Simulation summary

According to rev-vdW-DF2//r2SCAN+rVV10, the reaction Ru(PhEt)(Et-chd) → Ru(PhEt)* + Et-chd (Ru(PhEt)(Et-chd) = (1-ethyl-1,4-cyclohexadiene)(ethylbenzene)ruthenium) at a full inhibitor layer of (dimethylamino)trimethylsilane (bound by SiMe3(NMe2) + H* → SiC3H9* + C2H7N; 2.8 per nm²), less one molecule per cell, on a-SiO$_2$ with a surface OH coverage of 4.1 per nm² (simulation cell cross-section 1.45 nm²) (remark: not checked against measurements; from a constrained structure, not a true saddle; one patch of a glass that a learned potential made; the constraint may raise the top; the slab has a lower form; the top is only rough) has an apparent activation energy relative to the separated reactants of 2.61 eV, a transition-state energy relative to the adsorbed state of 3.39 eV and a TS energy on the inhibited surface relative to that on the uninhibited surface, each at its best site of 2.20 eV.